DFT results

Formula  Symmetry  System  Theory  Remark  Result
orthorhombic WNiAl  Cmmm, no. 65  (100) surface plane, 8.1 Å thick  r2SCAN+rVV10  -  average DOS within approximately ±0.2 eV of the Fermi level 0.855 states/eV per atom
trigonal Ba2Sr7  P-3m1, no. 164  neutral missing barium atom, 36-atom host supercell, Ba-rich regime  MACE-MPA-0 (machine-learned potential)  -  defect formation energy 0.78 eV
monoclinic Sc3AsTe  P21/m, no. 11  bismuth-on-scandium substitution (12-fold site), 1/18 substitution  PBEsol  -  substitution energy E_sub 0.61 eV
monoclinic Li10Ga2SeS7  Cm, no. 8  two dopants in close proximity  r2SCAN+SOC  doubtful: it includes the strain energy of another functional's geometry  defect pairing energy (negative when pairing is favourable) -0.029 eV
orthorhombic germanium(II) selenide  -  manganese-on-germanium substitution, 1/16 substitution  SevenNet-0 (machine-learned potential)  doubtful: it includes the strain energy of another functional's geometry  substitution energy E_sub 0.43 eV
hexagonal V2NAs  P63/mmc, no. 194  (11-20) surface plane, 6.1 Å thick  HSE06  -  average DOS within approximately ±0.2 eV of the Fermi level 0.406 states/eV per atom
Ba2As  Pnma  -  HISS  -  average DOS within approximately ±0.4 eV of the Fermi level 0.567 states/eV per atom
tetragonal MnPdAl2  P4/mmm, no. 123  -  r²SCAN  -  average DOS within approximately ±0.4 eV of the Fermi level 0.382 states/eV per atom; spin polarization near the Fermi level 2.73 %; largest atomic spin magnetic moment 3.166 μ_B
tetragonal Zr4In2N  I41/amd, no. 141  (101) surface plane, 8.7 Å thick  r2SCAN+D3(BJ)-ATM+SOC  -  electron work function 3.34 eV
triclinic Hf3Te  P1, no. 1  selenium-on-tellurium substitution, 1/8 substitution  GAM  doubtful: it includes the strain energy of another functional's geometry  substitution energy E_sub -0.50 eV
hexagonal ordered InSe0.75S0.25  P63mc, no. 186  -  HSE06+D3(BJ)  -  calculated largest energy gap near the Fermi level 1.275 eV; calculated energy separation between the highest filled and lowest empty states 1.275 eV
alpha-germanium(II) telluride  -  silver-on-germanium substitution, 1/16 substitution  HSE06  doubtful: it includes the strain energy of another functional's geometry  substitution energy E_sub 0.10 eV
In4NAs3  P-4m2  P substituting for N, 1 in 4  HSE06  doubtful: it includes the strain energy of another functional's geometry  substitution energy E_sub -1.85 eV
monoclinic K2SrZn2S4  C2/m, no. 12  (010) surface plane, 8.0 Å thick  HSE06  -  calculated band-gap energy 2.35 eV
tetragonal Y3Ru2Au  P4/mmm, no. 123  copper-on-gold substitution, 1/4 substitution  HSE06  -  average DOS within approximately ±0.4 eV of the Fermi level 0.422 states/eV per atom
tetragonal HfCoGe2  P4/nmm, no. 129  -  rMS-RPBEl  -  average DOS within approximately ±0.4 eV of the Fermi level 0.465 states/eV per atom
orthorhombic Ni2AsPO8  Imm2, no. 44  -  PET-OMat-S (machine-learned potential)  doubtful: the cell and its end members may not have kept one structure  ΔE_mix vs. I41md NiAsO4 and I41md NiPO4 6.928 meV atom⁻¹
orthorhombic TiRhSi  Pnma, no. 62  -  r2SCAN+SOC  -  average DOS within approximately ±0.4 eV of the Fermi level 0.692 states/eV per atom
K2MnH6  Fm-3m  -  r2SCAN+rVV10  -  conduction-band effective mass 2.21 mₑ
tetragonal Pt8In2P  P4/mmm, no. 123  neutral native indium interstitial, 33-atom simulation cell  r²SCAN  -  maximum displacement of a host atom from its unrelaxed position 0.145 Å
rhombohedral BaMg2Au  R3m, no. 160  (11-20) surface plane, 9.6 Å thick  PBEsol  -  average DOS within approximately ±0.2 eV of the Fermi level 0.771 states/eV per atom
tetragonal InAl2BN4  P-42m, no. 111  neutral missing aluminum atom, 64-atom simulation cell  r²SCAN  -  average outward relaxation of the first-neighbor shell around the defect 0.315 Å; maximum displacement of a host atom from its unrelaxed position 0.334 Å
Pd9Sn2Bi  P4/mmm  neutral Sn-on-Pd antisite (site 3 of 4), 24-atom cell  r²SCAN  -  average DOS within approximately ±0.4 eV of the Fermi level 0.512 states/eV per atom
rhombohedral YScO2  R-3m, no. 166  (10-10) surface plane, 10.2 Å thick  r2SCAN+D3(BJ)-ATM  -  calculated band-gap energy 0.00 eV